DFT results

Within DFT (PBEsol), a neutral Ca-site vacancy in calcium lanthanum selenide (CaLa<sub>2</sub>Se<sub>4</sub>) [P2/m] (28-atom cell, from the pure elements) is found to have a formation energy of 6.0 eV.
Within PET-OMAD-S (machine-learned potential), neutral antisite Au on the Zr sublattice in A15 AuZr<sub>3</sub> (32-atom cell, Zr-rich) is found to have a formation energy of 1.8 eV.
Within DFT (LDA), the (101) surface of Mg4Pd5Bi [P4/mmm] (9.5 Å film) is found to have an average DOS within approximately ±0.2 eV of the Fermi level of 0.447 states/eV per atom.
Within SevenNet-0 (machine-learned potential), the (11-20) surface of Y3Bi2S [P-3m1] (8.4 Å film) is found to have a surface energy σ of 0.7 J/m^2.
Within r2SCAN+D3(BJ), GaAlS3 [Cmc21] is found to have a ΔE<sub>f</sub> of -1.1 eV atom⁻¹.
Sc<sub>4</sub>SbTe<sub>3</sub> (100) [I4/mmm] (14.5 Å film) was studied in hybrid DFT (HSE06), where its work function φ equals 3.3 eV.
Neutral H in an interstitial position in Hg<sub>2</sub>Cd<sub>4</sub>Se<sub>5</sub>Te [P3m1] (48-atom cell) was studied in DFT (r2SCAN), where its computed highest occupied to lowest unoccupied eigenvalue gap equals 0.000 eV.
Within hybrid DFT (HSE06), Sc<sub>2</sub>GeS [R-3m] is found to have a computed band gap E<sub>g</sub> of 0.0 eV.
The (10-10) surface of scandium vanadium boride (ScV<sub>2</sub>B<sub>6</sub>) [P6/mmm] (18.1 Å film) was studied in DFT (LDA), where its average DOS within approximately ±0.2 eV of the Fermi level equals 0.312 states/eV per atom.
Within hybrid DFT (HSE06), Nb2Co3Ir3 [Fmmm] is found to have a computed band gap E<sub>g</sub> of 0.0 eV.
The (010) surface of NbRuP [Pnma] (5.6 Å film) was studied in TM (remark: doubtful: it includes the strain energy of another functional's geometry), where its surface energy σ equals 3.0 J/m^2.
Within TPSS, orthorhombic Mo<sub>2</sub>C is found to have an average DOS within approximately ±0.4 eV of the Fermi level of 0.569 states/eV per atom.
intermetallic CrPt<sub>2</sub>Ni [P4/mmm] was studied in hybrid DFT (HSE06), where its elastic stiffness constant C<sub>13</sub> equals 145.8 GPa, its elastic stiffness constant C<sub>33</sub> equals 286.5 GPa, its elastic stiffness constant C<sub>44</sub> equals 107.7 GPa, its largest local spin magnetic moment μ<sub>spin</sub> equals 3.397 μB and its Hill-averaged Poisson ratio equals 0.267.
Within DFT (r2SCAN), a (100)-cut slab of intermetallic MnCoSn<sub>4</sub> (about 10 Å thick, with Al for the outermost Sn) is found to have an average DOS within approximately ±0.2 eV of the Fermi level of 0.530 states/eV per atom, a spin polarization around the Fermi energy of -21.90 % and a largest local spin magnetic moment μ<sub>spin</sub> of 4.216 μB.
Within WC, the (010) surface of rhodium platinum germanide (RhPt<sub>2</sub>Ge<sub>4</sub>) [C2/m] (6.7 Å film) is found to have an average DOS within approximately ±0.2 eV of the Fermi level of 0.460 states/eV per atom.
Within DFT (r2SCAN), intermetallic Al<sub>2</sub>W<sub>5</sub> [R-3m] is found to have an average DOS within approximately ±0.4 eV of the Fermi level of 0.670 states/eV per atom.
A neutral O-site vacancy in Zr<sub>6</sub>N<sub>2</sub>O [Pnnm] (36-atom cell, from the pure elements) was studied in DFT (PBEsol), where its formation energy equals 5.7 eV.
GaSi<sub>2</sub>P [I-42d] was studied in PET-OMat-S+D3(BJ) (machine-learned potential), where its V/N equals 20 Å³/atom.
Within r2SCAN-L, Ag substituting for Ni in L12 PtNi3 [Pm-3m] (1 in 24) is found to have an average DOS within approximately ±0.4 eV of the Fermi level of 1.301 states/eV per atom, a spin polarization around the Fermi energy of -60.57 %, a net spin magnetisation per cell of 19.41 μB and a largest local spin magnetic moment μ<sub>spin</sub> of 0.793 μB.
intermetallic Ta<sub>2</sub>NbMo<sub>8</sub> (001) [C2/m] (6.8 Å film) was studied in DFT (r2SCAN), where its work function φ equals 3.7 eV.
Within DFT (PBEsol), neutral antisite Zr on the Ir sublattice in intermetallic Zr<sub>4</sub>IrGa [P4/mcc] (24-atom cell) is found to have an average DOS within approximately ±0.4 eV of the Fermi level of 1.126 states/eV per atom.
Within DFT (r2SCAN), the (100) surface of indium gallium arsenide (InGa<sub>2</sub>As<sub>3</sub>) [C2] (12.3 Å film) is found to have an electron affinity of 3.9 eV.
Within DFT (PBEsol), the (110) surface of Mn5Fe2Ni3 [P4/mmm] (6.0 Å film) (remark: doubtful) is found to have a total magnetic moment per atom of 1.6 μB per atom.
An Ag atom occupying an Ir lattice site in barium iridium nickel silicide (BaIrNiSi<sub>2</sub>) [I-4m2] (1 in 5) was studied in hybrid DFT (HSE06), where its average DOS within approximately ±0.4 eV of the Fermi level equals 0.404 states/eV per atom.